First-principles data

Within r²SCAN+U shifted to the HSE06 gap, orthorhombic MnGa₂WO₈ in Cmmm, no. 65 is found to have a RI at 589 nm (along a) of 2.57, a refractive index n along [010] at λ = 589 nm of 2.26 and a c-axis refractive index at 589 nm of 2.57. Within r²SCAN+rVV10 shifted to the HSE06 gap, monoclinic CsNaTlBr₃ in P2₁/m, no. 11 is found to have a real part of the refractive index at 589 nm with the electric field 9° off the a axis of 1.89, an index of refraction at 589 nm almost perpendicular to the ab-plane of 1.94 and a refractive index n along [010] at λ = 589 nm of 1.98. Within r²SCAN+U shifted to the HSE06 gap, tetragonal ZrVO₄ in I4₁md, no. 109 is found to have an index of refraction at 589 nm for light polarized perpendicular to the c-axis of 2.74 and a c-axis refractive index at 589 nm of 2.80. Bi6CoO8(SO4)2 in C2 was studied in r²SCAN+U shifted to the HSE06 gap, where its real part of the refractive index at 589 nm with the electric field 7° off the a axis equals 2.07, its refractive index n along [010] at λ = 589 nm equals 2.13 and its index of refraction at 589 nm almost perpendicular to the ab-plane equals 2.18. Within r²SCAN+rVV10 shifted to the HSE06 gap, orthorhombic Rb₃Hg₂Br₇ in Cmmm, no. 65 is found to have a RI at 589 nm (along a) of 2.33, a refractive index n along [010] at λ = 589 nm of 2.39 and a c-axis refractive index at 589 nm of 2.42. Within r²SCAN shifted to the HSE06 gap, triclinic AgZn₂WO₆ in P1, no. 1 is found to have a 589 nm refractive index for polarization 51° off the c-axis of 2.29, a real part of the refractive index at 589 nm with the electric field 47° off the a axis of 2.98 and an index of refraction at 40° to the b-axis for a wavelength of 589 nm of 4.05. Within r²SCAN+rVV10 shifted to the HSE06 gap, monoclinic C₇H₁₃NO₂S₂ in P2₁, no. 4 is found to have a refractive index n along [010] at λ = 589 nm of 1.69, a n(589 nm) nearly ⊥ bc of 1.76 and a 589 nm refractive index for polarization 4° off the c-axis of 1.78. Within r²SCAN+rVV10 shifted to the HSE06 gap, monoclinic Na₄Cd₃(CO₃)₄(OH)₂ in P2₁/c, no. 14 is found to have a refractive index n along [010] at λ = 589 nm of 1.60, a n(589 nm) nearly ⊥ bc of 1.69 and a 589 nm refractive index for polarization 9° off the c-axis of 1.70. orthorhombic RaY₂CoO₅ in Immm, no. 71 was studied in r²SCAN+U shifted to the HSE06 gap, where its RI at 589 nm (along a) equals 2.09, its refractive index n along [010] at λ = 589 nm equals 2.06 and its c-axis refractive index at 589 nm equals 2.08. Within r²SCAN shifted to the HSE06 gap, monoclinic Np(PO₄)F in C2/m, no. 12 is found to have an index of refraction at 3° to the b-axis for a wavelength of 589 nm of 1.74, a 589 nm refractive index for polarization 4° off the c-axis of 1.77 and a n(589 nm) nearly ⊥ bc of 1.78. monoclinic ThB₁₂H₁₂ in Cc, no. 9 was studied in r²SCAN shifted to the HSE06 gap, where its 589 nm refractive index for polarization 7° off the c-axis equals 1.39, its n(589 nm) nearly ⊥ bc equals 1.61 and its refractive index n along [010] at λ = 589 nm equals 1.64. Tl2UF8 in I4/mmm was studied in r²SCAN shifted to the HSE06 gap, where its index of refraction at 589 nm for light polarized perpendicular to the c-axis equals 1.89 and its c-axis refractive index at 589 nm equals 1.97.